First-principles data

[HSE] monoclinic PbHf7O15 (P21, no. 4): calculated smallest direct gap = 3.82 eV